Calculated properties

Formula & Symmetry & Case & Method & Electronic DOS in a window of about ±0.2 eV centered on the Fermi energy [states/eV per atom] \\
\hline
LiHgB$_2$Si$_2$ & P-3m1, #164 & at 3 GPa & vdW-DF-C09 & 0.234 \\